GFN1-xTB (tight binding) run on ordered Sn0.1Ge0.3Si0.6 in Imm2, No. 44, -3% biaxial strain parallel to (100) (remark: without LO-TO splitting) finished: highest phonon wavenumber at q = 0 (without LO–TO splitting) = 467 1/cm
r2SCAN run on Sr2Ga2Al in Immm finished: bulk resistivity at room temperature = 56 uOhm cm